Calculated properties

formula, symmetry, functional, remark, mean electron effective mass [m_e]
Cs6H4IBr, C2/m, AM05, -, 0.50
tetragonal Mg2ZnSeTe2, "I-4m2, #119", HSE06 hybrid DFT, -, 0.17
rhombohedral CaGe2Br6, "R-3m, #166", SOGGA, -, 0.39
cubic Ba3SiO5, "P-43m, #215", TM, -, 0.42
monoclinic CaGe4O9, "C2, #5", DFT-LDA, -, 0.36
rhombohedral InGa3Al4P8, "R3m, #160", TASK, -, 0.38
NaTlSe2S, Cm, r2SCAN meta-GGA, -, 0.34
orthorhombic Sc2InYN4, "Cmmm, #65", r2SCAN meta-GGA, -, 0.34
triclinic Zn3CdGa2P2N8, "P1, #1", SG4, -, 0.28
monoclinic SrPbLaTaO6, "Cm, #8", DFT (PBEsol), -, 0.88
rhombohedral AgTaCl6, "R-3, #148", r2SCAN meta-GGA, -, 1.41
monoclinic ordered In0.5Ga0.5S, "Cm, #8", r²SCAN+rVV10, -, 0.30
tetragonal Sr3CaS3O, "P4/mmm, #123", rSCAN, -, 0.44
monoclinic Pb2WO5, "C2/c, #15", DFT (PBEsol), -, 0.50
monoclinic Ca5Te3SSe, "Cm, #8", DFT (PBEsol), doubtful, 0.36
monoclinic Ge2BiInSe5, "Cm, #8", TASK, -, 0.62
triclinic PbAg2SiS3Se, "P1, #1", DFT (PBEsol), -, 0.50
cubic YPdP, "F-43m, #216", HSE06 hybrid DFT, -, 0.41
monoclinic MgWO4, "P21/c, #14", GAM, -, 0.81
KBaSb, F-43m, SCAN, -, 0.24
trigonal Ag2TeF6, "P-31m, #162", TASK, -, 0.64
tetragonal GaBP2, "P-4m2, #115", mBJ, -, 0.29
tetragonal AgZnNO4, "I-4, #82", v2-sregTM, -, 0.40
CsLiZn2P2, P-3m1, vdW-DF, -, 0.12